Computed values

amorphous TiO2 film surface with an areal OH density of 4.1/nm², reaction Ru(acac)3 → Ru(acac)2* + acac* (Ru(acac)3 = tris(acetylacetonato)ruthenium), 1.46 nm² supercell by rev-vdW-DF2//r2SCAN+rVV10 (remark: not checked against measurements; one patch of a glass that a learned potential made) -> reaction energy before product desorption, relative to the separated reactants -0.66 eV
reaction Ru(Me-amd)2* → Ru(CH3NC(CH2)NCH3)(Me-amd)* + H* on Ru(10-11), Me-amd: N,N'-dimethylacetamidinate by r2SCAN+rVV10//rev-vdW-DF2 (remark: this method puts whole depositions too far uphill) -> reaction energy for separately adsorbed reactants and products -0.56 eV